Bi2O9Si3 (P63/m) by r2SCAN => formation energy -2.45 eV per atom
inverse spinel magnesium indium oxide (Imma) by r2SCAN => formation energy -2.14 eV per atom
MnMoPt6 (P4/mmm) by r2SCAN => formation energy -0.40 eV per atom
CsAg2Cl3 (Immm) by r²SCAN+rVV10 => formation energy -1.23 eV per atom